Computed values

We ran r²SCAN+rVV10 on HfNbSe2Te2 (P-3m1) and found that its density is 7.229 g/cm³, its mean distance to the nearest neighbour is 2.734 Å, its lattice constant a is 3.720 Å, its lattice constant c is 13.12 Å and its mean distance from the Nb site to its 6 nearest neighbours is 2.805 Å.
When Ga2Al4Sb5As (R3) is calculated with HSE06 hybrid DFT, the density is 4.597 g/cm³, the mean distance to the nearest neighbour is 2.578 Å, the lattice constant a is 7.419 Å, the lattice constant c is 21.17 Å, the mean distance from Sb to its 4 nearest neighbours is 2.659 Å and the mean distance from As to its 4 nearest neighbours is 2.498 Å.
We ran r2SCAN meta-GGA on BeCsP (P-6m2) and found that its density is 3.929 g/cm³, its mean distance to the nearest neighbour is 2.679 Å, its lattice constant a is 3.786 Å, its lattice constant c is 5.885 Å and its mean distance from the Cs site to its 12 nearest neighbours is 3.666 Å.
We ran r2SCAN meta-GGA on Sn2Y2Cu2As3P (Cm) and found that its density is 5.835 g/cm³, its mean distance to the nearest neighbour is 2.589 Å, its lattice constant a is 15.96 Å, its lattice constant b is 4.083 Å, its lattice constant c is 7.047 Å and its β of the conventional cell is 98.36 °.
When NbMoIr2Al4 (P-4m2) is calculated with r2SCAN meta-GGA, the density is 9.307 g/cm³, the mean distance to the nearest neighbour is 2.673 Å, the lattice constant a is 3.833 Å, the lattice constant c is 8.274 Å and the mean distance from the Ir site to its 12 nearest neighbours is 2.797 Å.
We ran r²SCAN+D3(BJ) on SnHfTe4 (P-1) and found that its density is 6.859 g/cm³, its mean distance to the nearest neighbour is 2.895 Å and its mean distance from Te to its 3 nearest neighbours is 2.925 Å.
We ran r2SCAN meta-GGA on ordered Cd0.5Hg0.5Se (P-4m2) and found that its density is 6.675 g/cm³, its mean distance to the nearest neighbour is 2.664 Å, its mean distance from Cd to its 4 nearest neighbours is 2.659 Å and its mean distance from Hg to its 4 nearest neighbours is 2.681 Å.
We ran r2SCAN meta-GGA on Zn3InAu2 (P-4m2) and found that its density is 10.01 g/cm³, its mean distance to the nearest neighbour is 2.651 Å, its lattice constant a is 4.421 Å, its lattice constant c is 5.981 Å and its mean distance from the Zn site to its first shell of neighbours is 2.795 Å.